DFT results

Calculations on a C<sub>8</sub>H<sub>8</sub>BF<sub>2</sub>LiN<sub>2</sub>O<sub>4</sub>(010) slab (P2<sub>1</sub>/m, #11) (outermost layer N (out of ON), subsurface C, 2 H, C, C, 2 H, 2 H, C, C, 2 H, C, ON, O, C, LiBF<sub>2</sub>, C, O, ON, C, 2 H, C, C, 2 H, 2 H, C, C, 2 H, C, ON and O, from the bulk band edges) with r2SCAN+rVV10 yield an ionization potential (IP) of 7.75 eV.
With r2SCAN+rVV10, we obtain for a Hg<sub>2</sub>MgSe<sub>3</sub>(100) slab (Imm2, #44) (outermost layer Hg2MgSe3, subsurface Hg2MgSe3, from the bulk band edges) an ionization potential (IP) of 5.81 eV.
Calculations on an Al<sub>4</sub>O<sub>15</sub>Sr<sub>6</sub>Y<sub>2</sub>(100) slab (C2, #5) (outermost layer O, subsurface SrYO and Al, from the bulk band edges) with HSE yield an ionization potential (IP) of 5.37 eV.
Calculations on a LaMg<sub>2</sub>P<sub>3</sub>Zn(10-12) slab (P6<sub>3</sub>/mmc, #194) (outermost layer half a plane of P, subsurface Mg, from the bulk band edges) with HSE yield an ionization potential (IP) of 4.98 eV.
With HSE, we obtain for a K<sub>4</sub>(H<sub>6</sub>TeO<sub>6</sub>)(P<sub>4</sub>O<sub>12</sub>)·2H<sub>2</sub>O(11-1) slab (C2/c, #15) (outermost layer HO (out of KHO), subsurface half a plane of H, O, H (out of HOP), HO (out of HO<sub>3</sub>), O (out of KH<sub>2</sub>O), TeO (out of TeO<sub>2</sub>), KH<sub>2</sub> (out of KH<sub>2</sub>O), HO<sub>3</sub>, OP (out of HOP) and O, from the bulk band edges) an ionization potential (IP) of 8.05 eV.
Calculations on a (112) slab of ScAsO<sub>4</sub> (scandium orthoarsenate) (Cmcm, #63) (outermost layer O, subsurface O, from the bulk band edges) with r²SCAN yield an ionization potential (IP) of 7.72 eV.
Calculations on a CdLu<sub>2</sub>S<sub>4</sub> thiospinel(111) slab (outermost layer half a plane of Lu, subsurface Cd, from the bulk band edges) with HSE yield an ionization potential (IP) of 5.24 eV.
Calculations on a BaCrO<sub>7</sub>P<sub>2</sub>(010) slab (P-1, #2) (outermost layer 2 O, subsurface Cr, from the bulk band edges) with r2SCAN+U yield an ionization potential (IP) of 4.85 eV.
Calculations on a MoSe<sub>4</sub>W(0001) slab (P-3m1, #164) (outermost layer Se, subsurface W, Se, Se and Mo, from the bulk band edges) with HSE yield an ionization potential (IP) of 5.24 eV.
Calculations on the (110) surface of KGdW2O8 (C2/c) (ending in 3 O over W2O2, from the bulk band edges) with r²SCAN yield an ionization potential (IP) of 6.37 eV.
With HSE, we obtain for the (100) surface of Gd2Ti4O11 (C2/c) (ending in O over Gd, from the bulk band edges) an ionization potential (IP) of 7.78 eV.
With HSE, we obtain for an In<sub>3</sub>Ru(111) slab (P4<sub>2</sub>/mnm, #136) (outermost layer 2 In, subsurface Ru, from the bulk band edges) an ionization potential (IP) of 4.28 eV.